Simulation summary

Crystal	Case	Method	Remark	Result
SiO2 on Si(001) under 1.5% biaxial compression	Si dangling bond (backed by three Si, a model of the Pb1 centre) near the interface, 1.0 Å into the Si from interface 1	HSE	one site in one model; this method failed its lab check	Et − Ev (0/-1), a-SiO2 4.49 eV; depth of the (0/-1) defect level below the conduction band edge of amorphous SiO2 2.98 eV
C at an interstitial site near the interface between (11-20)-oriented 4H-SiC and its SiO2 overlayer	6.4 Å into the 4H-SiC from interface 1, bonded to 1 C + 2 Si at charge +2, bonded to 1 C + 3 Si at charge -2	HSE	one site in one model; this method missed its lab check	Et − Ev (+1/0), a-SiO2 3.99 eV; depth of the (+1/0) defect level below the conduction band edge of amorphous SiO2 3.48 eV; (0/-1) charge transition level above the VBM of 4H-SiC 2.40 eV; EC − ε(0/-1) of 4H-SiC 0.73 eV; Et − Ev (0/-1), a-SiO2 4.78 eV; depth of the (0/-1) defect level below the conduction band edge of amorphous SiO2 2.69 eV